Benchmark for LuTlS2 (R-3m)

### Lattice constant c
| source | value | notes |
|---|---|---|
| r²SCAN | 22.53 Å | calculated |
| GGA-PBEsol | 22.17 Å | calculated |
| HSE | 22.59 Å | calculated |
| measured | 22.59 Å | alpha-NaFeO2 type |

### Lattice constant a
| source | value | notes |
|---|---|---|
| GGA-PBEsol | 3.871 Å | calculated |
| r²SCAN | 3.929 Å | calculated |
| HSE | 3.955 Å | calculated |
| measured | 3.98 Å | alpha-NaFeO2 type |